formula, symmetry, theory, remark, top optical phonon [cm⁻¹]
Te2Se, P63mc, DFT (LDA), without LO-TO splitting, 199